Calculated properties

1. triclinic C16H20MnN8O6 (space group P-1): r²SCAN+rVV10 on-site magnetic moment m_Mn 4.10 μB
2. monoclinic C12H10Br2FeN2O6 (space group P21/c): r²SCAN+rVV10 on-site magnetic moment m_Fe 3.55 μB
3. rhombohedral V2TaCeO6 (space group R3): r²SCAN+U on-site magnetic moment m_Ce 0.94 μB
4. orthorhombic Ru6Ta5Sc (space group Cmmm): DFT (r2SCAN) on-site magnetic moment m_Sc -0.05 μB
5. tetragonal Ni12Mn3Zr (space group P4/mmm): DFT (r2SCAN) on-site magnetic moment m_Zr -0.10 μB
6. monoclinic CrMgCs2Br6 (space group C2/m): r²SCAN+U+rVV10 on-site magnetic moment m_Cr 3.58 μB
7. tetragonal Ga3PdCo2 (space group P4/mmm): DFT (r2SCAN) on-site magnetic moment m_Co 0.91 μB, on-site magnetic moment m_Pd 0.04 μB
8. monoclinic SnAg2CeBr8 (space group P2/m): r²SCAN+rVV10 on-site magnetic moment m_Ce 0.80 μB
9. orthorhombic Pt2Pd3Mn3 (space group Cmmm): DFT (r2SCAN) on-site magnetic moment m_Pt 0.04 μB
10. rhombohedral NpRbS2 (space group R-3m): r²SCAN+rVV10 on-site magnetic moment m_Np 3.68 μB, on-site magnetic moment m_S -0.03 μB
11. CaMg30NiO32 (space group P4/mmm): r²SCAN+U on-site magnetic moment m_Ni 1.68 μB
12. NiPt6Al (space group Fmmm): DFT (r2SCAN) on-site magnetic moment m_Ni 0.93 μB
13. monoclinic PaNiRbTe3 (space group P21/m): r²SCAN+rVV10 on-site magnetic moment m_Ni -0.22 μB, on-site magnetic moment m_Pa 0.30 μB
14. rhombohedral PuTh3Sr4N8 (space group R-3m): DFT (r2SCAN) on-site magnetic moment m_Pu 3.74 μB
15. triclinic NpAc3Ca2N6 (space group P-1): DFT (r2SCAN) on-site magnetic moment m_Np 1.82 μB
16. tetragonal Pa2N2Po (space group I4/mmm): DFT (r2SCAN) on-site magnetic moment m_Pa 0.63 μB, on-site magnetic moment m_N -0.04 μB, on-site magnetic moment m_Po -0.04 μB
17. rhombohedral FeCr3Ti2 (space group R-3m): DFT (r2SCAN) on-site magnetic moment m_Ti -0.38 μB, on-site magnetic moment m_Fe 2.08 μB
18. monoclinic V2SnO6 (space group C2/m): DFT (r2SCAN) on-site magnetic moment m_V 0.76 μB
19. tetragonal IrFe2Si (space group P4mm): DFT (r2SCAN) on-site magnetic moment m_Ir 0.20 μB, on-site magnetic moment m_Si -0.06 μB
20. MnGaSe3 (space group Cmc21): r²SCAN+rVV10 on-site magnetic moment m_Mn 3.93 μB
21. WMnCo2 (space group Fm-3m): DFT (r2SCAN) on-site magnetic moment m_W 0.04 μB, on-site magnetic moment m_Mn 3.52 μB, on-site magnetic moment m_Co 1.60 μB
22. CrMn5Co2 (space group I4/mmm): DFT (r2SCAN) on-site magnetic moment m_Cr -3.05 μB, on-site magnetic moment m_Co 1.52 μB
23. FeReF6 (space group C2/m): r²SCAN+U on-site magnetic moment m_Fe 3.48 μB, on-site magnetic moment m_Re -1.46 μB
24. Eu6UO12 (space group R-3): DFT (r2SCAN) on-site magnetic moment m_Eu 5.96 μB
25. trigonal WVCrO6 (space group P-31c): r²SCAN+U on-site magnetic moment m_Cr 2.41 μB, on-site magnetic moment m_V 1.59 μB, on-site magnetic moment m_W 0.06 μB
26. K2InNpBr6 (space group P21/c): r²SCAN+U on-site magnetic moment m_Np 3.78 μB
27. tetragonal InMgYSr (space group P4mm): DFT (r2SCAN) on-site magnetic moment m_Y 0.07 μB
28. Ba2MnB6O12 (space group R-3): r²SCAN+U on-site magnetic moment m_Mn 4.33 μB
29. cubic PaSrF6 (space group Fm-3m): DFT (r2SCAN) on-site magnetic moment m_Pa 0.80 μB
30. Ba2CdUS5 (space group Cmc21): r²SCAN+rVV10 on-site magnetic moment m_U 1.89 μB
31. tetragonal AlRuMnV (space group P4mm): DFT (r2SCAN) on-site magnetic moment m_V -1.39 μB, on-site magnetic moment m_Mn 3.15 μB, on-site magnetic moment m_Ru 0.26 μB, on-site magnetic moment m_Al -0.04 μB
32. Tl3Cr2USe6 (space group C2/m): r²SCAN+rVV10 on-site magnetic moment m_Cr 3.20 μB, on-site magnetic moment m_U 2.19 μB